First-principles data

We ran RPBE on the asymmetric 12.7° tilt grain boundary about [110], (-6 6 7)/(-7 7 5) in bcc Mo (remark: not checked against measurements) and found that its grain boundary energy is 1.25 J/m². When the Σ17 (334)[1-10] symmetric tilt grain boundary in CsCl-type RhAl is calculated with r2SCAN (remark: not checked against measurements; a lower structure may exist), the grain boundary energy is 1.72 J/m² and the excess volume per area is 0.36 Å. When the Σ19 (532)[-111] symmetric tilt grain boundary in diamond-cubic Si is calculated with r2SCAN (remark: not checked against measurements), the grain boundary energy is 0.885 J/m² and the excess volume per area is 0.13 Å. We ran PBEsol on the (33-61) twin interface in MoP (WC type) (remark: not checked against measurements) and found that its grain boundary energy is 1.997 J/m². We ran r2SCAN on an asymmetric 77° grain boundary in hexagonal close-packed ruthenium with boundary planes (9 -5 -4 -3)/(-3 8 -5 -7) (remark: not checked against measurements) and found that its grain boundary energy is 1.85 J/m². When the asymmetric Σ3 [1-10] tilt boundary in NaCl-type TiN with (22-1) of one grain facing (001) of the other is calculated with RPBE (remark: not checked against measurements), the grain boundary energy is 1.938 J/m². We ran PBEsol on the Σ9 [1-10] (771)/(-5-57) ATGB in fcc Rh (remark: the same calculation in r2SCAN missed its lab check) and found that its grain boundary energy is 1.437 J/m². We ran PBEsol on the Σ31 (651)[-111] symmetric tilt grain boundary in bcc Ta (remark: the same calculation in r2SCAN missed its lab check; may depend on the cell's size) and found that its grain boundary energy is 1.108 J/m². We ran RPBE on the asymmetric 54.0° grain boundary (-2 -11 8)/(-4 -1 2) (Σ63) in fluorite CoSi2 (remark: not checked against measurements; may depend on the cell's size) and found that its grain boundary energy is 1.1 J/m². When the Σ9 [1-10] (5 5 11)/(1 1 13) ATGB in fcc Al is calculated with RPBE (remark: the same calculation in r2SCAN missed its lab check; may depend on the cell's size), the grain boundary energy is 0.384 J/m². When the (212) twin boundary of C11b-MoSi2 is calculated with PBEsol (remark: not checked against measurements), the grain boundary energy is 2.070 J/m². When the (21-31) twin boundary in Mg-type Os is calculated with PBEsol (remark: the same calculation in r2SCAN missed its lab check), the grain boundary energy is 2.480 J/m². We ran HSE06 on the Σ7 (111) twist grain boundary in diamond-cubic C (remark: not checked against measurements) and found that its grain boundary energy is 3.352 J/m². We ran PBEsol on the Σ41 (540)[001] symmetric tilt grain boundary in bcc W (remark: the same calculation in r2SCAN missed its lab check) and found that its grain boundary energy is 1.854 J/m². When the Σ3 asymmetric tilt GB in fcc Ir, (331) plane of one grain facing (5 5 11) of the other, tilt axis [1-10] is calculated with RPBE (remark: the same calculation in r2SCAN missed its lab check), the grain boundary energy is 0.768 J/m². When the Σ57 (227)[1-10] symmetric tilt grain boundary in CsCl-type IrAl is calculated with PBEsol (remark: not checked against measurements), the grain boundary energy is 1.464 J/m².